Calculated properties

Calculations on Sn_{Sb} (site 3 of 6) in trigonal InGa2Sb3 (#156) (site fraction 1/18) with r2SCAN+D3(BJ)-ATM yield a ΔE_sub of 0.66 eV.
With PET-OMAD-S (machine-learned potential), we obtain for Sb_{Te} (site 1 of 3) in monoclinic ordered PbSe0.375Te0.625 (#10) (site fraction 1/10) a ΔE_sub of 0.98 eV.
Calculations on Ga_{In} in cubic Mg7In (#225) (site fraction 1/8) with BEEF-vdW yield a ΔE_sub of -0.02 eV.
With PET-OMat-S (machine-learned potential), we obtain for Ga_{As} in tetragonal BaTaRuAs2 (#119) (site fraction 1/10) a ΔE_sub of 1.40 eV.
Calculations on Cl substituting for Se (next to 2 Mn) in CsGdMnSe3 (Cmcm) (1 in 18) with r²SCAN (remark: not the ground state) yield a ΔE_sub of 0.43 eV.
Calculations on Ga substituting for Si in Mn5Si3-type Zr5Si3 (P63/mcm) (1 in 12) with PET-OMat-S (machine-learned potential) yield a ΔE_sub of 0.83 eV.
Calculations on Zr_{Ca} in cubic Sr2Ca6Ir (#225) (site fraction 1/24) with r2SCAN+SOC (remark: doubtful: it includes the strain energy of another functional's geometry) yield a ΔE_sub of 1.06 eV.
Calculations on Ti_{Hf} in cubic Hf2FeIr (#225) (site fraction 1/16) with r²SCAN (remark: doubtful) yield a ΔE_sub of 0.17 eV.
Calculations on Si substituting for B in RbBC4N4 (I41/a) (1 in 4) with PET-OMat-S (machine-learned potential) yield a ΔE_sub of 1.82 eV.
Calculations on Sn_{Sb} (10-fold site) in triclinic Ni5Sb2 (#2) (site fraction 1/8) with OFR2 (remark: doubtful: it includes the strain energy of another functional's geometry) yield a ΔE_sub of -0.07 eV.
Calculations on Bi_{Ta} in triclinic Ta2Pt3S2Se8 (#2) (site fraction 1/4) with SOGGA11 (remark: doubtful: it includes the strain energy of another functional's geometry) yield a ΔE_sub of 2.05 eV.
Calculations on Ag substituting for Ta in rock-salt TaC (Fm-3m) (1 in 27) with PET-OMat-S (machine-learned potential) yield a ΔE_sub of 5.18 eV.
Calculations on I_{Se} (next to 2 Bi and 1 Sb) in triclinic BiSbSe2Te (#2) (site fraction 1/12) with MACE-MPA-0+D3(BJ) (machine-learned potential) yield a ΔE_sub of -0.21 eV.
With r2SCAN+SOC, we obtain for Zn_{In} in tetragonal MgZr2In (#123) (site fraction 1/8) (remark: doubtful: it includes the strain energy of another functional's geometry) a ΔE_sub of 0.72 eV.
Calculations on As_{Ta} in ferroelectric LiTaO3 (site fraction 1/8) with revTPSS (remark: doubtful: it includes the strain energy of another functional's geometry) yield a ΔE_sub of 6.20 eV.
Calculations on Pt_{Pd} in orthorhombic MgPdNiO4 (#74) (site fraction 1/4) with BEEF-vdW (remark: doubtful: it includes the strain energy of another functional's geometry) yield a ΔE_sub of -0.34 eV.
Calculations on C_{S} (site 3 of 4) in 6R-TaS2 (site fraction 1/16) with HSE06+D3(BJ) yield a ΔE_sub of 3.85 eV.
Calculations on Ag_{Ti} in rhombohedral Ti3InN (#166) (site fraction 1/21) with r²SCAN yield a ΔE_sub of 2.11 eV.
With r²SCAN, we obtain for Fe_{Co} (next to 8 Co and 4 Rh) in tetragonal Rh4Co5 (#139) (site fraction 1/15) a ΔE_sub of -0.14 eV.
With MACE-MPA-0 (machine-learned potential), we obtain for Al_{Si} in tetragonal La3Pd2Si2N3 (#139) (site fraction 1/10) a ΔE_sub of 0.39 eV.
With HSE06, we obtain for Rb_{Ba} (site 1 of 2) in rhombohedral Ba2PtCu (#160) (site fraction 1/14) a ΔE_sub of 1.05 eV.
With r2SCAN+rVV10, we obtain for S_{F} (site 1 of 3) in monoclinic NiBF5 (#15) (site fraction 1/20) (remark: not the ground state) a ΔE_sub of 4.44 eV.
With HSE06+D3(BJ), we obtain for Y_{Hf} in monoclinic HfSe3 (#11) (site fraction 1/8) a ΔE_sub of 0.02 eV.
With r²SCAN, we obtain for Re_{Ga} (site 2 of 2) in monoclinic CaGa4O7 (#15) (site fraction 1/8) a ΔE_sub of 4.78 eV.
Calculations on Si_{Sb} (next to 3 Ga and 1 In) in monoclinic InGa5Sb6 (#3) (site fraction 1/12) with r2SCAN+D3(BJ) (remark: doubtful) yield a ΔE_sub of 0.84 eV.
Calculations on Cd_{Zn} (4-fold site) in orthorhombic Zn2HfO4 (#74) (site fraction 1/8) with r²SCAN yield a ΔE_sub of 0.79 eV.
Calculations on Zn_{Li} (site 2 of 3) in monoclinic Li3NbO4 (#13) (site fraction 1/12) with PBEsol yield a ΔE_sub of 3.50 eV.
With PET-OMat-S (machine-learned potential), we obtain for Sb_{Cd} (site 2 of 2) in monoclinic MgCd2Zn3Se6 (#8) (site fraction 1/6) a ΔE_sub of 2.14 eV.
Calculations on Cl_{S} in monoclinic Sc4PSe2S (#10) (site fraction 1/4) with HSE06 yield a ΔE_sub of 1.87 eV.
With HSE06, we obtain for Pb substituting for In (next to 6 Cu and 6 In) in CuIn (C2/m) (1 in 15) a ΔE_sub of 0.78 eV.
Calculations on Li_{Na} (site 2 of 2) in rhombohedral Na2CaSnBr6 (#146) (site fraction 1/6) with HSE06 (remark: doubtful: it includes the strain energy of another functional's geometry) yield a ΔE_sub of 0.19 eV.
Calculations on Sn substituting for In (next to 4 P) in In5Ga3P6Sb2 (Fmm2) (1 in 10) with PET-MAD-S 1.6+D3(BJ) (machine-learned potential) yield a ΔE_sub of 0.90 eV.